According to DFT (r2SCAN), the Zn-N pair (Zn on Cu's site and interstitial N) in Cu in Fm-3m (supercell of 108 sites, pair distance 1.99 Å, 4 shared host neighbours, N with 5 neighbouring Cu) (remark: not checked against measurements) has an E<sub>b</sub> (positive if bound) of -0.090 eV. At the HSE06//r2SCAN+rVV10 level, the reaction 1/2 Cl2(g) → Cl(surface) on β-Si<sub>3</sub>N<sub>4</sub>(10-10) after adsorption of 13.6 chlorine atoms per nm² on the clean surface (surface unit cell of 1.32 nm²) (remark: not checked against measurements; a rebuilt layer, which a real surface needn't reach) shows an average ΔE of reaction over the coverage range from zero to the present coverage of -0.75 eV and a mean ΔE<sub>rxn</sub> from 9.1 nm⁻² up to this coverage of 0.74 eV. According to DFT (r2SCAN), the Si–Mg complex (SiC–MgSi) in 4H-SiC (4H polytype, charge 0, C3v symmetry, atom: the defect's Mg, with 4 C and 4 Si as neighbours) has an Einstein frequency along the stiffest axis (all other atoms fixed) of 459 cm-1, a ν̃_E (intermediate-stiffness axis, all other atoms fixed) of 452 cm-1 and an Einstein-oscillator wavenumber ν̃_E for one atom vibrating along its axis of smallest force constant in an otherwise rigid lattice of 419 cm-1. At the rev-vdW-DF2//r2SCAN+rVV10 level, the reaction OH* + aniline → NHPh* + H2O (surface group's replacement) on hydroxylated monoclinic HfO<sub>2</sub>(-111) with 2.3 terminal and 2.3 bridging OH/nm² (surface cell area 1.31 nm²) (remark: not checked against measurements; a higher saddle may lie on the way; the barrier may be largely the molecule's release from another site) shows a surface reaction barrier from the adsorbed reactant, E<sub>act</sub> of 1.03 eV, a transition-state energy relative to the separated reactants of -0.35 eV, an E<sub>b</sub>,rev referenced to the adsorbed products of 0.42 eV and an overall reaction barrier, maximum energy rise from any state to a subsequent state, including product desorption of 1.64 eV. According to LAK on r2SCAN geometries, β-phase Ga<sub>2</sub>O<sub>3</sub> (C2/m) doped on Ga sites to Mo/(Mo + Ga) = 1.67 at.% (6.3×10²⁰ Mo atoms/cm³) (r2SCAN cell dimensions of the dopant-free crystal, periodic neutral dopants on 6-coordinate sites with O ligands, spin-orbit effects excluded) (remark: not checked against measurements) has a computed mean energy of the lowest majority-spin impurity band in the gap (above the valence band edge) of 2.19 eV, a computed bottom of the lowest majority-spin impurity band in the gap (above the valence band edge) of 2.19 eV, a computed top of the lowest majority-spin impurity band in the gap (above the valence band edge) of 2.19 eV, an occupied fraction of the lowest majority-spin defect band in the energy gap of 100 %, a share on Mo of the lowest majority-spin impurity band in the gap of 82 % and a share on Mo's neighbors of the lowest majority-spin impurity band in the gap of 9 %. According to DFT (r2SCAN), H trapped at a vacancy of Hf in Hf1 N1 in Fm-3m (H in 1-fold N coordination) has an energy quantum of the softest of the three localised hydrogen vibrations with the host held fixed of 86 meV, a H vibrational energy ħω (middle of three modes, frozen host lattice) of 86 meV and an energy of the highest of the three local vibrational modes of H in a frozen host lattice of 391 meV. At the ωB97M-V/SMD//B3LYP-D4 level, the Si(NH<sub>2</sub>)(NHSiH<sub>3</sub>)<sub>3</sub> + H<sub>2</sub>O<sub>2</sub> reaction yielding NH<sub>3</sub> + Si(OOH)(NHSiH<sub>3</sub>)<sub>3</sub> in water (solutes in molecular (undissociated) form, 1 M in pure water, implicit solvation only) (remark: checked against only a few measurements) shows a reaction Gibbs energy Δ<sub>r</sub>G at 25 °C of -33.4 kJ/mol and an electronic energy of reaction of -35.2 kJ/mol. At the r2SCAN on r2SCAN+rVV10 geometries level, a C atom (bonded to H, 2 C and Os; one of 10 alike) of gaseous bis(cyclopentadienyl)osmium (OsCp2) (one molecule in free space) shows a Bader effective charge of carbon in the ground state of -0.20 e and a Bader charge on C in the core-hole state, including the charge of the hole of -1.20 e. At the transition-state theory on rev-vdW-DF2//r2SCAN+rVV10 (no better than guessing on published processes) level, the initial uptake of bis(ethylcyclopentadienyl)ruthenium after the inhibitor CF3COOH (100 Pa; a full layer wherever it stays) on bare Cu(111) versus methylated amorphous SiO<sub>2</sub> (a model of SiOCH), with 2.8 Si-CH<sub>3</sub> and 1.4 OH per nm² (gas-phase precursor at a pressure of 10 Pa) (remark: this method missed its lab check on sticking probabilities; first steps on ideal surfaces, not a film's selectivity; one patch of a glass that a learned potential made; the limits are for a further step that takes 1 s or no time; the slab may have a lower form; this approach missed its lab check on selectivity; uptake on Cu(111) may be too low; uptake on SiOCH may be too high) shows a lower limit of log_10[R<sub>uptake</sub>(Cu(111))/R<sub>uptake</sub>(SiOCH)] at 350 °C of 8.9 and an upper bound for the uptake rate on Cu(111) relative to that on SiOCH, as log10, at 350 °C of 10.4. According to r2SCAN+rVV10//rev-vdW-DF2, the reaction CH* → C* + H* on Al/Sc-terminated Al3Sc(111) precovered with 14.6 N per nm² (1.16 nm² surface supercell) (remark: not checked against measurements; the surface itself rearranges; the layer rearranges into a lower form than its reference; the layer rearranges into a higher form than its reference, and a lower one may exist; the layer has a lower arrangement that the search missed; may include a further rebuilding of the surface) has a reaction energy for separately adsorbed reactants and products of -0.97 eV. At the ωB97M-V/C-PCM//B3LYP-D4 level, aqueous Si-Cl bond breaking on post-halogen-etch Si (Si(SiH<sub>3</sub>)<sub>3</sub>-Cl cluster) with HF as the attacking species (extra explicit waters: 3, etchant: 1 M, mechanism: associative) (remark: this method missed its lab check; the change with temperature is unreliable; rough, as its top isn't a saddle; a lower path may exist) shows a log10(k<sub>Eyring</sub>/s⁻¹) per bond at 80 °C with 1 mol/L etchant of 2.1. According to DFT (PBEsol), monolayer GeSe in the SnS structure (at +4% strain along the zigzag axis with the other axis held, in a form with no polar shift, on the polar form's lattice) (remark: not checked against measurements) has a ΔE vs. the polar structure of 36.90 meV per 4-atom cell. According to DFT (r2SCAN), an O atom (bonded to 1 In and 3 Zn at 1.88 to 2.32 Å) in amorphous In-Ga-Zn oxide (In:Ga:Zn = 5:1:6) (defect-free, quenched sample 1) (remark: such values missed their lab check; a learned potential made the glass) has a NQCC C_Q for ¹⁷O of 3.57 MHz and a quadrupolar asymmetry of 0.89. According to PBEsol + transition-state theory with r2SCAN vibrations, Al on W's site paired with one W vacancy in Al5 W1 in P6<sub>3</sub>22 (remark: the same calculation in r2SCAN missed its lab check on diffusion in compounds; its lowest form is Al vacancy plus 2 × Al on W's site) has a lg D of the migrating defect in the [001] direction (c axis), D in cm² s⁻¹, 300 °C of -38.4. According to RPBE ΔSCF on r2SCAN+rVV10 geometries, a C atom (bonded to H and 2 C) of intact adsorbed acetylacetone (enol) on pristine aluminum (111) substrate (surface coverage 0.91 nm⁻²) (remark: not checked against measurements) has a core-level C 1s binding-energy shift (relative to C bonded to H and 2 C in gaseous Hacac, after adding the adsorbate-free surface's work function) of -2.01 eV. At the HISS level, a C interstitial defect (C<sub>i</sub>) in monoclinic Ga<sub>2</sub>O<sub>3</sub> (overall spin moment 1 μB when the defect charge is +3, 0 μB when it is +2, metastable arrangement when it is +2) (remark: one charge is never the lowest (negative U); a lower electronic state was found; one vibration describes it poorly; such values missed their lab check) shows a Huang–Rhys factor S for relaxation in charge state +3 from the geometry of charge state +2 of 70, an effective phonon frequency ħΩ for charge state +3 in the +3/+2 configuration coordinate diagram of 32 meV, a Huang–Rhys factor S for relaxation in charge state +2 from the geometry of charge state +3 of 59 and an effective phonon frequency ħΩ for charge state +2 in the +3/+2 configuration coordinate diagram of 39 meV. According to r2SCAN ΔSCF on r2SCAN+rVV10 geometries, a Cl atom (in Cl4Ta; bonded to Ta; accepting an H bond from O; one of 4 alike) of the adsorbed product of the step O-H* + TaCl5 → O-TaCl4* + HCl on α-Al<sub>2</sub>O<sub>3</sub> (0001) (hydroxylated, bridging OH: 15.3 nm⁻²) (surface coverage 0.73 nm⁻²) (remark: its lab check passed, but had no case like this; the product may have lower forms) has a BE(Cl 2p3/2) relative to E<sub>vac</sub> of the surface prior to adsorption (single-line experimental calibration) of 202.44 eV. According to detailed balance with unit sticking on optB88-vdW//rev-vdW-DF2, surface-bound H<sub>2</sub>O on aluminum-terminated θ-CuAl<sub>2</sub>(001) (remark: the same calculation in rev-vdW-DF2 missed its lab check on binding energies) has a common logarithm of the desorption rate coefficient k<sub>des</sub> in s⁻¹ at 200 °C of 9.8, a common logarithm of the desorption rate coefficient k<sub>des</sub> in s⁻¹ at 300 °C of 10.7 and a common logarithm of the desorption rate coefficient k<sub>des</sub> in s⁻¹ at 400 °C of 11.3. According to r2SCAN+rVV10, iPrOH adsorbed on bare cubic TaN(100), distorted (coverage 0.65 per nm², intact) (remark: this method missed its lab check; the thin slab distorts; the surface is metastable, as it has a lower form) has a binding energy to the surface (negative if bound) of -1.36 eV. According to LAK on r2SCAN geometries, an O atom (bonded to 1 In and 3 Zn at 1.94 to 2.12 Å) in underdense amorphous InGaZnO<sub>4</sub> of density 5.53 g/cm³ (undefected host, quenched structure no. 7) (remark: such values missed their lab check; a learned potential made the glass) has a NQCC C_Q for ¹⁷O of 3.14 MHz. According to r2SCAN-D4/SMD//B3LYP-D4, the aqueous cleavage of the Si-O bond of Si(CH=CH2)(OH)2-OSiH3 (a cluster model of a low-k film or a silane's monolayer) by acid hydrolysis with H3O⁺ (3 further explicit waters, etchant at 1 mol/L, associative path) (remark: this method missed its lab check; a structure keeps a stray imaginary mode; probably too high, as the hydronium must stay beside the bond) has a Gibbs free energy of TS2 (Si–O bond cleavage with H transfer) relative to the separated reactants at 25 °C of 82.1 kJ/mol. According to scalar-relativistic CCSD(T), a two-atom system of uncharged O and Ni in free space (lowest-energy state found, zero impact parameter, as a function of c.m. collision energy) (remark: not checked against measurements) has a distance of closest approach at 1000 eV of 0.3828 Å and a distance of closest approach at 3000 eV of 0.2391 Å. At the ωB97X-D3(BJ) level, gaseous SiH2(N(CH3)2)(NHNH2) shows an electric dipole magnitude of 1.37 D. According to PBE0-D3(BJ), gaseous Si(CH3)3(OH) has a static dipole moment of 1.30 D, a HOMO energy (E<sub>HOMO</sub>) of -7.99 eV, a computed HOMO–LUMO separation of 7.66 eV, a ZPVE of 326.9 kJ/mol and a standard entropy S° at 298 K of 370 J/(mol K). At the transition-state theory on optB88-vdW//r2SCAN+rVV10 (no better than guessing on published processes) level, the initial uptake of MoCl5 after the inhibitor benzotriazole (100 Pa; a full layer wherever it stays) on bare TiN(100) surface versus an amorphous SiO<sub>2</sub> surface with 4.1 OH per nm² (gas-phase precursor at a pressure of 10 Pa) (remark: r2SCAN+rVV10 missed its lab check on sticking probabilities; first steps on ideal surfaces, not a film's selectivity; one patch of a glass that a learned potential made; the slab has a lower form; this approach missed its lab check on selectivity; uptake on SiO2 may be too low; uptake on TiN(100) may be too low) shows a log10 of the uptake rate on TiN(100) over that on SiO<sub>2</sub> at 250 °C of -39.6 and a log10 of the uptake rate on TiN(100) over that on SiO<sub>2</sub> at 400 °C of -31.1. At the DD-PBE0 level, N_O in amorphous In-Ga-Zn-O (In:Ga:Zn = 1:1:4) (O site originally coordinated by two Ga at 1.85 and 1.85 Å and one Zn at 1.92 Å) (remark: a learned potential made the glass; not checked against measurements, and a related check on crystals missed; one site in one model) shows an energy of reaction of ½N<sub>2</sub> with the oxygen vacancy of charge 0 to give a filled site of charge -1 (Fermi level at the bottom of the conduction band, negative if energetically favourable) of -0.88 eV and an energy of reaction of ½N<sub>2</sub> with the oxygen vacancy of charge +2 to give a filled site of charge -1 (Fermi level at the bottom of the conduction band, negative if energetically favourable) of -1.93 eV. According to transition-state theory on r2SCAN+rVV10, the reaction [CH3S]* + Ru(tmm)(CO)3 → [CH3S]Ru(tmm)(CO)2* + CO (Ru(tmm)(CO)3 = tricarbonyl(trimethylenemethane)ruthenium) at a full inhibitor layer of methanethiol (bound by MeSH → CH3S* + ½ H2; 6.3 per nm²), less one molecule per cell, on bare Ru(0001) (1.57 nm² cell, gas at 10 Pa) (remark: not checked against measurements; a spectator ligand has slipped on or left its metal; from a constrained structure, not a true saddle; with estimated vibrations) has a log10 of the prefactor of the reaction from the adsorbed state in s⁻¹ at 250 °C of 12.5 and a log10 of the forward rate constant from the adsorbed state (s⁻¹) at 250 °C of 10.5. At the r2SCAN-D4//ωB97X-D3(BJ) level, the dissociative (e,2e) reaction of gas-phase SiClBrI<sub>2</sub> leading to neutral SiClI<sub>2</sub> and the Br⁺ ion (remark: not checked against measurements) shows a 0 K thermochemical threshold energy of 15.38 eV. At the hybrid DFT (HSE06) level, interstitial As in zinc-blende GaP in F-43m (remark: a lower state may be missing; a charge may not be stable; a further charge may be stable; the guest may have taken a host atom's site; this method missed its lab check) shows an upper limit of the stable charge-state range of 3 e. According to r2SCAN-D4//ωB97X-D3(BJ), the gas-phase ligand exchange Pt(CH3)2(CO)2 + AlCl3 → Pt(CH3)Cl(CO)2 + Al(CH3)Cl2 (remark: not checked against measurements; the saddle lies below the separated products) has an activation enthalpy at 298 K relative to the separated reactants on the singlet surface of 4.9 kJ/mol. According to r2SCAN with HSE06 band edges, substitutional Ta on the Ga site (TaGa) in Al7 Ga1 N8 in Cm (chemically ordered alloy) (remark: such peaks were too low in GaN) has a vertical emission energy for radiative hole capture by the +1 state of 2.63 eV. At the hybrid DFT (HSE06) level, Cl_O in amorphous In-Ga-Zn-O (In:Ga:Zn = 1:1:2) (E<sub>F</sub> at the conduction band edge, referenced to half the total energies of Cl<sub>2</sub> and O<sub>2</sub>) (remark: a learned potential made the glass; not checked against measurements) shows a standard deviation of the formation energy over sites, charge state +1 of 0.43 eV.